{"formula": "C5GeSi4Sn2", "sg": "Cm", "xc": "r2SCAN", "density of states within about 0.4 eV of the Fermi level [states/eV per atom]": 0.051}